Simulation summary

Cu2 La2 Pt1 [No. 12] / r2SCAN / 5d-projected electron count per La site in the occupied bands: 2.2 / mean energy of the filled lanthanum 5d states measured from the Fermi level: -2.31 eV / 4f-projected electron count per La site in the occupied bands: 0.2 / mean energy of the filled lanthanum 4f states measured from the Fermi level: -2.22 eV / 5d-projected electron count per Pt site in the occupied bands: 9.0 / mean energy of the filled platinum 5d states measured from the Fermi level: -3.58 eV
Ag1 Er1 Mg1 [No. 189] / r2SCAN / reflectance (λ = 450 nm): 59 % / reflectance (λ = 550 nm): 69 % / reflectance (λ = 633 nm): 69 % / reflectance (λ = 650 nm): 68 %
Ho2 S6 Sm1 Tl3 [No. 12] / r²SCAN+rVV10 / mean Bader atomic volume of thallium: 29.4 Å³ / mean Bader atomic volume of samarium: 17.6 Å³ / mean Bader atomic volume of holmium: 15.3 Å³ / mean Bader atomic volume of sulfur: 29.0 Å³
Ag5 Al3 Mg2 [No. 12] / r2SCAN / ρλ figure of merit along the worst transport axis: 18.3 ×10⁻¹⁶ Ω m²
F4 Mo1 N2 [No. 2] / GW (G0W0@r²SCAN) / calculated minimum direct energy gap: 3.22 eV / calculated band-gap energy (incl. SOC): 3.14 eV / Z_VBM: 0.70 / Z_CBM: 0.72
I6 Li1 Na2 Np1 [No. 146] / r²SCAN+U / net magnetic moment μ: 0.40 Bohr magnetons per atom
Ge1 Ni2 V1 [No. 123] / r2SCAN / mean atomic spin moment of vanadium including its induced spin density: 2.44 μB
Co1 Mg30 O32 Ti1 [No. 123] / r²SCAN+U / 3d-projected electron count per Co site in the occupied bands: 7.9 / centroid of the occupied Co 3d PDOS (E_VBM = 0): -0.81 eV / 3d-projected electron count per Ti site in the occupied bands: 2.2 / centroid of the occupied Ti 3d PDOS (E_VBM = 0): -3.93 eV / 2p-projected electron count per O site in the occupied bands: 5.5 / centroid of the occupied O 2p PDOS (E_VBM = 0): -5.11 eV
Bi25VO40 [C2] / r2SCAN / enthalpy of formation: -1.36 eV atom⁻¹
B1 F1 S1 [No. 38] / r²SCAN+rVV10 shifted to the HSE06 gap / n(0): 1.85 / high-frequency relative permittivity: 3.42 / optical constant n at 589 nm: 1.91 / zero-frequency electronic birefringence Δn(0): 0.596 / refractive-index anisotropy at 589 nm: 0.711 / E_onset (direct absorption, α = 1/μm): 3.97 eV
Ag1 Al1 S1 Te1 [No. 24] / r²SCAN+rVV10 / energy spacing of the two uppermost valence bands: 0.71 eV
BiScO3 (bismuth scandate) [No. 62] / r2SCAN / 2p-projected electron count per O site in the occupied bands: 5.0 / centroid of the occupied O 2p PDOS (E_VBM = 0): -2.49 eV
C16H20N4O4 [No. 2] / r²SCAN+rVV10 / B0: 14 GPa
MnSnS2 [R-3m] / r2SCAN / μ0M: 0.52 T / spin polarisation at the Fermi level: 73 %
Sc3AsP [Pmmn] / r2SCAN / 3d-projected electron count per Sc site in the occupied bands: 1.9 / mean energy of the filled scandium 3d states measured from the Fermi level: -2.16 eV / 4s-projected electron count per As site in the occupied bands: 1.6 / mean energy of the filled arsenic 4s states measured from the Fermi level: -11.42 eV / 4p-projected electron count per As site in the occupied bands: 4.1 / mean energy of the filled arsenic 4p states measured from the Fermi level: -3.40 eV
Bi1 Ga1 La4 O1 [No. 63] / r²SCAN+rVV10 / Fermi-level DOS including spin-orbit effects: 0.64 per eV per atom
Au1 Br1 Ga1 I3 [No. 1] / r²SCAN+rVV10 / electron band mass: 0.83 m_e
ZrTi4Rh [C2/m] / r2SCAN / elastic stiffness constant C46: 4.2 GPa
Hf7 O15 Sr1 [No. 2] / r2SCAN / shortest Hf–O bond length: 1.97 Å / shortest Sr–O bond length: 2.47 Å
double perovskite Sr2LuReO6 / r²SCAN shifted to the HSE06 gap / n(0): 2.61 / high-frequency relative permittivity: 6.81 / optical constant n at 589 nm: 1.07 / zero-frequency electronic birefringence Δn(0): 0.716 / refractive-index anisotropy at 589 nm: 2.611 / E_onset (direct absorption, α = 1/μm): 1.47 eV
La8 Sn5 Te1 [No. 82] / r2SCAN / net μ_spin (SOC): 1.68 μB per formula unit
La1 Mg1 O6 Ru1 Sr1 [No. 7] / HSE06 / calculated band gap: 2.74 eV
LaAlGe (lanthanum aluminum germanide) [No. 187] / r2SCAN / shortest Al–Ge bond length: 2.48 Å / shortest La–Al bond length: 3.33 Å
As1 O1 Pd1 V1 [No. 129] / r2SCAN / shortest V–O bond length: 2.03 Å / shortest Pd–As bond length: 2.55 Å
Ba4 La1 Nb3 O15 Ti1 [No. 156] / r2SCAN / shortest Nb–O bond length: 1.84 Å / shortest Ti–O bond length: 1.93 Å / shortest La–O bond length: 2.52 Å / shortest Ba–O bond length: 2.72 Å
Ni6 Sc12 Sn1 [No. 204] / r2SCAN / average net Bader charge per Sc atom: 1.27 e / average net Bader charge per Ni atom: -1.95 e / average net Bader charge per Sn atom: -2.53 e
Ga1 Mg1 Rh1 Sc1 [No. 216] / r2SCAN / atomic volume: 16.7 A^3/atom
TiPt3Cu2 [Cmmm] / r2SCAN / elastic stiffness constant C11: 303 GPa / elastic stiffness constant C12: 174 GPa / elastic stiffness constant C13: 182 GPa / elastic stiffness constant C22: 315 GPa / elastic stiffness constant C23: 183 GPa / elastic stiffness constant C33: 294 GPa
Ni2 Si1 Zr1 [No. 63] / r2SCAN / width of the hyperbolic frequency range: 0.00 eV / mean imaginary part of the interband dielectric function from 800 to 2500 nm: 30
Hf4Ir7Ge6 [Im-3m] / r2SCAN / volume-specific absorption cross-section σ_abs/V of a small sphere in H₂O (400–700 nm): 6.6 μm²/μm³ / volume-specific absorption cross-section σ_abs/V of a small sphere in H₂O (700–1350 nm): 2.1 μm²/μm³
Ge1 Mg1 Te2 [No. 166] / r²SCAN+rVV10 / B0: 53 GPa
Li3Ce2NpSe6 [C2/m] / r2SCAN / shortest Li–Se bond length: 2.88 Å / shortest Np–Se bond length: 2.94 Å / shortest Ce–Se bond length: 2.97 Å